First-principles data

rhombohedral SrIrGe2 (strontium iridium germanide) [R-3m, #166], +2.25% biaxial strain in the (0001) plane
functional: HSE12s
lowest zone-center optical phonon frequency (negative if imaginary): 49.52 cm⁻¹